Calculated properties

According to r²SCAN, Hf2Mn [Fd-3m] has a mean Bader basin volume (Hf) of 18.7 Å³ and a mean Bader basin volume (Mn) of 20.1 Å³.

At the r²SCAN level, Sr3BCNCl2 [Pnma] shows a mean Bader basin volume (Sr) of 18.8 Å³, a mean Bader basin volume (B) of 5.5 Å³, a mean Bader basin volume (C) of 25.2 Å³, a mean Bader basin volume (N) of 23.3 Å³ and a mean Bader basin volume (Cl) of 31.6 Å³.